When an O atom (bonded to 3 In; 2.99 Å from the defect) at an O vacancy (charge +2; the missing O was bonded to 4 In; nearest metals In at 2.3 Å, In at 2.4 Å, In at 2.6 Å, In at 2.7 Å and Ga at 3.3 Å) in amorphous In-Ga-Zn-O (In:Ga:Zn = 3:2:1) is calculated with LAK on r2SCAN geometries (remark: such values missed their lab check; a learned potential made the glass; the structure isn't a minimum in HSE06), the ¹⁷O QCC (C_Q) is 4.66 MHz. We ran LAK on r2SCAN geometries on an O atom (bonded to 1 In and 2 Ga at 1.85 to 2.00 Å) in amorphous In-Ga-Zn-O (In:Ga:Zn = 1:4:1) (quenched structure 3, no defects) (remark: such values missed their lab check; a learned potential made the glass) and found that its ¹⁷O QCC (C_Q) is 5.38 MHz. When an O atom (bonded to 2 Ga and 1 Zn; 3.35 Å from the defect) at an O vacancy holding one H (charge +1; as H on metal; the missing O was bonded to 2 In and 1 Ga; nearest metals In at 1.9 Å, In at 2.1 Å, Ga at 2.8 Å, Zn at 3.3 Å and Ga at 3.4 Å) in amorphous In-Ga-Zn oxide (In:Ga:Zn = 1:3:2) is calculated with r2SCAN (remark: such values missed their lab check; a learned potential made the glass), the ¹⁷O QCC (C_Q) is 5.19 MHz and the asymmetry parameter η of the electric field gradient tensor is 0.38. We ran r2SCAN on an O atom (bonded to 2 In and 1 Ga; 4.00 Å from the defect) at an O vacancy holding one H (charge +1; as H on metal; the missing O was bonded to 3 In; nearest metals In at 2.0 Å, In at 2.1 Å, In at 2.3 Å, Zn at 2.8 Å and Ga at 3.3 Å) in amorphous In-Ga-Zn-O (In:Ga:Zn = 3:1:1) (remark: such values missed their lab check; a learned potential made the glass; includes a lasting rearrangement of the glass) and found that its ¹⁷O QCC (C_Q) is 5.16 MHz and its asymmetry parameter η of the electric field gradient tensor is 0.41. We ran r2SCAN with semicore states on an O atom (bonded to 2 In and 1 Ga at 1.85 to 2.11 Å) in amorphous In-Ga-Zn-O (In:Ga:Zn = 10:1:1) (quenched structure 7, no defects) (remark: such values missed their lab check; a learned potential made the glass) and found that its ¹⁷O QCC (C_Q) is 4.71 MHz. We ran r2SCAN on an O atom (bonded to 1 Ga and 2 Zn; 3.01 Å from the defect) at an O vacancy with one H 4.1 Å away (charge -1; as H on metal; the missing O was bonded to 2 Ga and 1 Zn; the metals nearest to the vacant site are Zn at 1.3 Å, Ga at 1.4 Å, Ga at 2.5 Å, Ga at 3.3 Å and Ga at 3.7 Å) in amorphous gallium zinc oxide with an atomic Ga:Zn ratio of 2:1 (remark: such values missed their lab check; a learned potential made the glass; metals trap two of the electrons; includes a lasting rearrangement of the glass) and found that its ¹⁷O QCC (C_Q) is 4.38 MHz and its asymmetry parameter η of the electric field gradient tensor is 0.83. We ran HSE06 on r2SCAN geometries on an O atom (bonded to 1 In and 3 Zn; 2.78 Å from the defect) at an O vacancy with one H 2.0 Å away (charge -1; as H on metal; the missing O was bonded to 1 In, 1 Ga and 1 Zn; the metals nearest to the vacant site are Zn at 1.6 Å, Ga at 1.7 Å, In at 2.3 Å, Zn at 3.4 Å and In at 3.4 Å) in amorphous In-Ga-Zn-O (In:Ga:Zn = 5:1:6) (remark: such values missed their lab check; a learned potential made the glass; it may ionize in a larger cell; metals trap two of the electrons, and in HSE06 such forms are almost never as stable as charge +1) and found that its ¹⁷O QCC (C_Q) is 2.06 MHz. We ran r2SCAN on an O atom (bonded to 2 In and 1 Ga; 3.80 Å from the defect) at an O vacancy holding two H (charge 0; as two H on metals; the missing O was bonded to 3 In; nearest metals In at 2.1 Å, In at 2.2 Å, In at 2.2 Å, In at 3.0 Å and In at 3.4 Å) in amorphous In-Ga-Zn oxide (In:Ga:Zn = 4:1:1) (remark: such values missed their lab check; a learned potential made the glass) and found that its ¹⁷O QCC (C_Q) is 4.39 MHz and its asymmetry parameter η of the electric field gradient tensor is 0.69.